Calculated properties

formula & space group & system & functional & remark & result \\
\hline
α-SnO & - & - & r2SCAN+rVV10 & doubtful: it includes the strain energy of another functional's geometry & ΔE relative to Cmc21 -148.0 meV/atom \\
ordered MoS$_{0.5}$SeTe$_{0.5}$ & Cm & - & r2SCAN+D3(BJ) & - & cell volume per atom 21 Å^3/atom \\
Ir5Co3Al8 & Amm2 & - & DFT-PBE & - & electronic DOS in a window of about ±0.4 eV centered on the Fermi energy 0.297 states/eV per atom \\
InGaSe2 & R3m & - & HSE06@PBE & - & calculated minimum direct band gap 0.963 eV \\
InAgBrI & P3m1 & - & PBE+D3(BJ) & - & calculated minimum direct band gap 0.232 eV \\
TaNbW2Se8 & Pmm2 & -1.2% biaxial strain in the (010) plane & GFN1-xTB (tight binding) & - & electronic DOS in a window of about ±0.4 eV centered on the Fermi energy 0.488 states/eV per atom; energy relative to the unstrained structure 2.867 meV/atom; mean in-plane normal stress in the tension-positive convention -2.057 GPa \\
TiTaCN & P4/mmm & lattice fixed to that of TiHfCN & DFT-PBE & - & electronic DOS in a window of about ±0.2 eV centered on the Fermi energy 0.381 states/eV per atom; mean Fermi velocity ⟨v$_F$⟩ 7.358 10⁵ m/s; isotropically averaged Drude plasma energy 7.170 eV; Drude plasma frequency for light polarized in the basal plane 7.258 eV; free-carrier plasma energy in the c direction 6.990 eV; ⟨ρλ⟩ (orientational average) 7.437 10⁻¹⁶ Ω m² \\
Cd$_3$SSe$_2$ & R3 & +3% equibiaxial strain in (0001) & DFT-PBEsol & - & m$_h$* (harmonic average over directions) 0.186 m0; energy relative to the unstrained structure 11.87 meV/atom; mean in-plane normal stress in the tension-positive convention 2.436 GPa \\